First-principles data

1. silanol-terminated SiO2 (α-cristobalite, (101) face) with 4.9 single ≡Si–OH sites per nm², surface O atom (bonded to Si, and to Ru of the adsorbate; 0.2 Å below the adsorbate-free surface's top heavy atom) beside the adsorbed product of the step O-Ru(C5H5)* + H2O → O-Ru(OH)* + CpH (earlier: RuCp2 binds at O-H and loses Cp as CpH), surface concentration Γ = 0.61 nm⁻²: r2SCAN+rVV10 (remark: another spin state is lower; the product may have lower forms) oxygen–silicon bond length 1.60 Å, interatomic distance of the O-Ru bond (substrate to adsorbate) 2.00 Å
2. zinc-blende SiGe (F-43m), Ga–O defect pair (Ga_Si–O_i), ordered alloy, charge state -1, Cs symmetry: r2SCAN defect bond length d_O-Si from a single-k-point calculation in the 64-site supercell 1.608 Å, total spin moment m_spin 0 Bohr magnetons